Crystal, System, Functional, Remark, Result
an isolated pair of neutral P and Ru atoms, "lowest electronic state found, classical scattering by the repulsive part of the potential, by centre-of-mass energy", scalar-relativistic r²SCAN, not checked against measurements, cross section for momentum transfer at an energy of 100 eV 3.62 Å²; cross section for momentum transfer at an energy of 300 eV 2.29 Å²; cross section for momentum transfer at an energy of 1000 eV 1.16 Å²; cross section for momentum transfer at an energy of 3000 eV 0.561 Å²
isolated neutral V–Nb atom pair, "ΔE = E_pair − ΣE_atom, lowest electronic state identified", scalar-relativistic LDA, not checked against measurements, interatomic potential energy U(r) at r = 0.25 Å 9733.7 eV; interatomic potential energy U(r) at r = 0.3 Å 6471.1 eV; interatomic potential energy U(r) at r = 0.35 Å 4333.7 eV; interatomic potential energy U(r) at r = 0.4 Å 2996.8 eV; interatomic potential energy U(r) at r = 0.45 Å 2149.2 eV; interatomic potential energy U(r) at r = 0.5 Å 1576.3 eV
Si(100)-(2×1) with one NH2 and one H on each dimer (NH2 all on the same side of the row) and adsorbed OH, "non-dissociative adsorption, θ = 0.85 nm⁻²", rev-vdW-DF2//r²SCAN+rVV10, not checked against measurements; a bond of the surface opens, adsorbate binding energy E_b (more negative = stronger binding) -3.03 eV
pristine Ru(0001), "C atom (bonded to 2 H and 2 C; one of 2 alike) of intact adsorbed BuSH, at a coverage of 0.99/nm²", PBEsol ΔSCF on r²SCAN+rVV10 geometries, "not checked against measurements; at best metastable, as a reacted form is lower; the hole is probably overscreened in this small cell", "core-level C 1s binding-energy shift (relative to C bonded to 2 H and 2 C in gaseous BuSH, 1.52 and 1.53 Å from its heavy neighbours, after adding the adsorbate-free surface's work function) -0.74 eV"
the gas-phase dissociative ionization e⁻ + Fe(CO)4(OH2) → Fe(CO)3(OH2) + CO⁺ + 2 e⁻, -, B2GP-PLYP-D3(BJ)//ωB97X-D3(BJ), not checked against measurements; the double hybrid and the other functionals disagree; spin-contaminated, 0 K thermochemical threshold energy 16.91 eV
a-In2O3, "O atom (bonded to 3 In; 3.38 Å from the defect) at interstitial H (charge -1; as a hydroxyl; nearest metals In at 2.6 Å, In at 2.7 Å, In at 3.0 Å, In at 3.1 Å and In at 3.2 Å)", LAK on r²SCAN geometries, "such values missed their lab check; a learned potential made the glass; it may ionize in a larger cell; metals trap two of the electrons, and in HSE06 such forms are almost never as stable as charge +1; includes a lasting rearrangement of the glass", oxygen-17 quadrupolar coupling C_Q 4.85 MHz
amorphous InGaZnO4 (cooled at 270 K/ps), "Zn atom (neighbours O at 1.98, 2.05, 2.09 and 2.33 Å; H at 1.74 Å; nearest metal In at 3.10 Å; 1.74 Å from the defect) at interstitial H (charge -1; as H on metal; nearest metals Zn at 1.7 Å, In at 2.0 Å, Zn at 2.1 Å, Ga at 2.7 Å and Ga at 3.4 Å)", DFT-r2SCAN, "not checked against measurements; a learned potential made the glass; usually not the lowest form at this charge; without the cell's charged background, about 0.2 eV higher per unit of positive charge; with the core hole its sign may differ", "initial-state Zn 1s core-level shift (CLS) from the mean Zn binding energy in the defect-free film 0.47 eV; initial-state contribution to the Zn 1s binding energy shift, referenced to the same atom with no defect present 0.43 eV"
"(100) crystal plane of beta-phase ZrF4, as a surface", "ligand transfer F* + TiCl4 → Cl* + TiFCl3, which hands Cl to a top Zr atom (originally bonded to 6 F), lateral cell area of 1.54 nm²", HSE06-D3(BJ)//r²SCAN+rVV10, r2SCAN+rVV10 missed its lab check on barriers; a higher saddle may lie on the way; a lower path may exist; the saddle may be that of another motion, "barrier height measured from the adsorbed state 0.43 eV; TS energy relative to separated reactants -0.49 eV; reverse barrier height referenced to the adsorbed products 0.05 eV; E_a,overall (largest rise from any state to a later one, incl. desorption) 0.95 eV"
V_O in amorphous In-Ga-Zn-O (In:Ga:Zn = 2:1:3 at. ratio), "number of atoms: 162, sample index: 6", DFT-HSE06, a learned potential made the glass; not checked against measurements; the RPA puts such levels lower in energy, "depth of the thermodynamic transition level ε(+2/0) below the CBM, using the most stable site for each charge -0.44 eV"
gas-phase dissociative ionization e⁻ + W(tBu)F5 → W(tBu)F4 + F⁺ + 2 e⁻, -, B2GP-PLYP-D3(BJ)//ωB97X-D3(BJ), not checked against measurements, 0 K thermochemical threshold energy 21.61 eV
cubic SrTiO3, Al interstitial defect (Al_{i}), DFT-r2SCAN, -, aluminum Bader net charge at a total defect charge of +3 2.53 e
4H-SiC, "F interstitial defect (F_{i}), energetically preferred configuration in each charge state", DFT-HSE06, not checked against measurements, "change in charged-state formation energy at E_F = VBM, q = +1, hydrostatic ΔV/V = -1.5% 221 meV; change in charged-state formation energy at E_F = VBM, q = +1, hydrostatic ΔV/V = +1.5% -215 meV; formation energy at -2% (001) biaxial strain relative to the unstrained crystal, charge state +1, Fermi level at the valence band maximum 191 meV; formation energy at +2% (001) biaxial strain relative to the unstrained crystal, charge state +1, Fermi level at the valence band maximum -18 meV; E_form(ε = -1%) − E_form(ε = 0), uniaxial σ ∥ [100], q = +1, E_F = E_V, lowest-energy orientation 85 meV; E_form(ε = +1%) − E_form(ε = 0), uniaxial σ ∥ [100], q = +1, E_F = E_V, lowest-energy orientation 12 meV"